First-principles data

| formula | symmetry | system | theory | bulk modulus [GPa] | measured |
|---|---|---|---|---|---|
| AsSbScY | R3m | - | HSE06 | 76 | - |
| Br4Cl2LiRbTe | C2 | - | GGA-PBEsol | 12 | - |
| Cu3AsSe4 | P-43m | - | PET-OMat-S (machine-learned potential) | 64 | - |
| Mo3Ta3W2 | Pmmm | - | MACE-MPA-0 (machine-learned potential) | 302 | - |
| BiNaRb2 | P63/mmc | - | HSE06 | 12 | - |
| C4H7I2NSe2 | Cc | - | r²SCAN | 8 | - |
| CSnZr2 | P63/mmc | lattice parameters set to Zr2GeC values | GGA-PBEsol | 208 | - |
| CaLaSe2 | P4/mmm | - | LDA | 70 | - |
| KLaTi2O6 | C2/m | - | SevenNet-l3i5+D3(BJ) (machine-learned potential) | 94 | - |
| MgO | Fm-3m | - | LDA | 173 | bulk modulus 167 GPa (300 K) |
| GaN4PZn2 | I-4 | - | GGA-PBEsol | 195 | - |
| 3R-S2W | R3m | - | vdW-DF2 | 49 | S2W (P63/mmc): bulk modulus 61 GPa |
| Cu7Rh | Fm-3m | - | PET-MAD-S 1.6 (machine-learned potential) | 151 | - |
| Cd4CsO2Rb3Te4 | P1 | - | SevenNet-l3i5 (machine-learned potential) | 17 | - |
| C7H6FN3O4S2 | P1 | - | r²SCAN+D3(BJ) | 15 | - |
| Cd2Ni3Pd3 | Pmmm | - | GGA-PBEsol | 167 | - |
| Ru6Ti5W | Cmmm | - | r²SCAN | 244 | - |
| Al10MoW | P312 | - | EAM (force field) | 69 | - |
| Ba2PbS3 | P-3m1 | - | GGA-PBEsol | 51 | - |
| Ag | Fm-3m | - | r²SCAN | 105 | bulk modulus 105 GPa |
| Mg2Pt3Si | R-3m | - | PET-OMat-S (machine-learned potential) | 148 | - |
| C2H5N3S3 | Cc | - | rVV10 | 17 | - |
| GeMnRhZr | F-43m | lattice parameters set to TiMnRhGe values | BEEF-vdW | 286 | - |
| TiRuFeGe | F-43m | - | MACE-MPA-0 (machine-learned potential) | 263 | - |